First-principles data

ordered Cd0.5Hg0.5S in P-4m2 by GGA-PBE -> ΔE_mix vs. F-43m HgS and F-43m CdS 3.173 meV atom⁻¹, Voigt–Reuss–Hill shear modulus 16.34 GPa, VRH Young's modulus 45.08 GPa, transverse sound velocity vt of the polycrystalline aggregate 1.646 km s⁻¹, Debye temperature derived from elastic moduli 186.8 K